First-principles data

DFT-PBEsol gives ordered Ta0.5Nb0.5MoC (space group P3m1) an elastic constant C33 of 490.5 GPa, an elastic constant C44 of 131.5 GPa, a Drude plasma energy (mean over directions) of 5.215 eV, a Drude plasma energy (in the basal plane) of 5.043 eV, a Drude plasma energy (along c) of 5.544 eV and a resistivity times mean free path, ρλ (mean over directions) of 11.41 10⁻¹⁶ Ω m². PET-OMAD-S (machine-learned potential) predicts that Pb2BeMgP4 (space group I-4) has a lowest optical phonon at the zone centre (negative if imaginary) of 62.05 cm⁻¹. DFT (r2SCAN) gives D019 SnFe3 (+0.5% uniaxial strain along [1-100]) a calculated band gap of 0.00 eV. MACE-MPA-0 (machine-learned potential) predicts that Al4CdP4Se (space group R3m) (remark: without LO-TO splitting) has a highest zone-center phonon of 427 cm-1. PET-OMAD-S (machine-learned potential) gives Ir9Nb2Ti (space group P-3m1) a transverse speed of sound in a polycrystal of 3.162 km/s and an elastic Debye temperature of 428.5 K. DFT-PBEsol gives InB2AsSb2 (space group P3m1) a density of states within about 0.2 eV of the Fermi level of 0.309 states/eV per atom, an elastic constant C11 of 142.9 GPa, an elastic constant C12 of 46.81 GPa, an elastic constant C13 of 24.78 GPa, an elastic constant C33 of 82.98 GPa and an elastic constant C44 of -3.87 GPa. DFT-PBEsol predicts that Mg4NaPAs2 (space group P4/mmm) has a formation energy of -0.54 eV/atom. DFT (r2SCAN) gives Ba2SnO4 (space group P21/m) (at 4 GPa) a calculated smallest direct gap of 3.591 eV. rVV10 gives ordered YInSe2.5S0.5 (space group Cm) (-4.5% uniaxial strain along [001]) (remark: without LO-TO splitting) a highest zone-center phonon of 273 cm-1. r²SCAN+rVV10 predicts that ordered Ge0.25Sn0.625Si0.125 (space group Cmm2) (remark: doubtful: it includes the strain energy of another functional's geometry) has a formation energy of 0.18 eV/atom. DFT (r2SCAN) gives Ge5SSe3Te (space group R3m) a lowest optical phonon at the zone centre (negative if imaginary) of 35.11 cm⁻¹. DFT (LDA) predicts that Sc2MgN (space group P63/mmc) (remark: doubtful: it includes the strain energy of another functional's geometry) has a formation energy of -1.16 eV/atom.